Computed values

Ta4C3 (space group R3m), neutral O interstitial, 28-atom supercell, C-rich conditions by GGA-PBE -> formation energy -2.31 eV
Cd2Zn2S3Se (space group P3m1), neutral Se vacancy, 32-atom cell, from the pure elements by PET-OMat-S+D3(BJ) (machine-learned potential) -> formation energy 3.69 eV
AlLaBaO4 (space group I4mm), neutral O monovacancy (site 1 of 3), 35-site supercell, all Δμ = 0 relative to the elemental phases by GGA-PBE (remark: doubtful: it includes the strain energy of another functional's geometry) -> formation energy 6.37 eV
RbCsH2 (space group R-3m), neutral Rb antisite on the Cs site, 28-site supercell, all Δμ = 0 relative to the elemental phases by GGA-PBEsol -> formation energy 0.03 eV
ZnIr2Si2 (space group P-3m1), neutral Si monovacancy, 30-site supercell, all Δμ = 0 relative to the elemental phases by PET-OMat-S (machine-learned potential) -> formation energy 1.87 eV
AuPd (space group R-3m), neutral Pd antisite on the Au site, 32-atom supercell, Au-rich conditions by GGA-PBE (remark: doubtful: it includes the strain energy of another functional's geometry) -> formation energy 0.00 eV
HfSeTe (space group P3m1), neutral Se antisite on the Te site, 27-site supercell, all Δμ = 0 relative to the elemental phases by PET-OMat-S (machine-learned potential) (remark: doubtful: it includes the strain energy of another functional's geometry) -> formation energy -0.80 eV
WTaN2 (space group Imm2), neutral W monovacancy, 32-site supercell, all Δμ = 0 relative to the elemental phases by LDA (remark: doubtful: it includes the strain energy of another functional's geometry) -> formation energy -1.01 eV
TaHfC2 (space group R-3m), neutral Ta monovacancy, 32-site supercell, all Δμ = 0 relative to the elemental phases by GGA-PBEsol -> formation energy 6.15 eV
willemite-II silicon nitride, neutral Si monovacancy, 28-atom supercell, Si-rich conditions by PET-OMat-S (machine-learned potential) -> formation energy 10.10 eV
AlGaLi2Ge2 (space group R3m), neutral Ga self-interstitial, 24-site supercell, all Δμ = 0 relative to the elemental phases by PET-OMat-S (machine-learned potential) -> formation energy 1.62 eV
CaF2 (space group Fm-3m), neutral F interstitial, 24-atom cell, Ca-rich by r²SCAN+D4 (remark: doubtful: it includes the strain energy of another functional's geometry) -> formation energy 7.54 eV
B2 ZnAu (space group Pm-3m), neutral Zn monovacancy, 32-atom supercell, Au-rich conditions by GGA-PBE -> formation energy 0.10 eV
Al4GeO8 (space group C2/m), neutral Al monovacancy (4-fold site), 26-site supercell, all Δμ = 0 relative to the elemental phases by PBEsol+D3(BJ) (remark: doubtful: it includes the strain energy of another functional's geometry) -> formation energy 12.57 eV
ZnCdO2 (space group P3m1), neutral Li interstitial, 36-site supercell, all Δμ = 0 relative to the elemental phases by GGA-PBEsol -> formation energy -1.55 eV
Mo3WS8 (space group Pmm2), neutral Mo monovacancy (site 2 of 3), 24-site supercell, all Δμ = 0 relative to the elemental phases by rev-vdW-DF2 (remark: doubtful: it includes the strain energy of another functional's geometry) -> formation energy 6.71 eV
NbTaNa2O6 (space group R3), neutral Nb monovacancy, 40-site supercell, all Δμ = 0 relative to the elemental phases by GGA-PBE -> formation energy 16.88 eV
Al2PAs (space group R3m), neutral P monovacancy (site 2 of 2), 32-site supercell, all Δμ = 0 relative to the elemental phases by GGA-PBE -> formation energy 3.97 eV
Ti4ZrHfN6 (space group P-1), neutral O interstitial, 24-site supercell, all Δμ = 0 relative to the elemental phases by r²SCAN -> formation energy 1.11 eV
TiTaWN3 (space group P3m1), neutral N vacancy (next to 3 Ti and 3 W), 24-atom cell, from the pure elements by r²SCAN -> formation energy 3.98 eV
Zn4ScNaAs4 (space group P-1), neutral Zn monovacancy (7-fold site), 30-site supercell, all Δμ = 0 relative to the elemental phases by PET-MAD-S 1.6+D3(BJ) (machine-learned potential) -> formation energy 1.79 eV
In2Ga2P3As (space group Pmm2), neutral In-on-As antisite, 32-atom cell, from the pure elements by GGA-PBEsol -> formation energy 2.13 eV
Al5Cu4Ag (space group Cm), neutral Ag antisite on the Cu site (next to 2 Ag, 7 Al and 3 Cu), 30-site supercell, all Δμ = 0 relative to the elemental phases by GGA-PBE (remark: doubtful: it includes the strain energy of another functional's geometry) -> formation energy 0.76 eV
ZrHf3O8 (space group I-42m), neutral Hf monovacancy (site 2 of 2), 24-site supercell, all Δμ = 0 relative to the elemental phases by GGA-PBE -> formation energy 16.01 eV
GeSiO4 (space group C2221), neutral Ge self-interstitial, 24-site supercell, all Δμ = 0 relative to the elemental phases by GGA-PBEsol -> formation energy 2.73 eV
In4BAs2Sb3 (space group Cm), neutral In antisite on the As site (site 2 of 2), 30-site supercell, all Δμ = 0 relative to the elemental phases by GGA-PBE (remark: doubtful: it includes the strain energy of another functional's geometry) -> formation energy 2.10 eV
Mg2GeSiN4 (space group P21), neutral Mg monovacancy (site 1 of 2), 32-site supercell, all Δμ = 0 relative to the elemental phases by LDA -> formation energy 6.87 eV
Al2Ga4P5N (space group C2), neutral Al self-interstitial, 36-site supercell, all Δμ = 0 relative to the elemental phases by r²SCAN -> formation energy 3.38 eV
TlAlTi6N2 (space group Fm-3m), neutral Tl monovacancy, 40-site supercell, all Δμ = 0 relative to the elemental phases by GGA-PBE -> formation energy 1.74 eV
Ga3PAsSb (space group P3m1), neutral Ga monovacancy (next to 1 As and 3 Sb), 24-site supercell, all Δμ = 0 relative to the elemental phases by LDA -> formation energy 1.48 eV
W2Mo2SSe7 (space group P3m1), neutral S interstitial, 36-atom cell, from the pure elements by MACE-MPA-0 (machine-learned potential) (remark: doubtful: it includes the strain energy of another functional's geometry) -> formation energy 3.01 eV
WO3 (space group P4/mmm), neutral W interstitial, under -1% of biaxial strain in the (001) plane, 32-atom cell, W-rich by GGA-PBEsol (remark: doubtful) -> formation energy 3.24 eV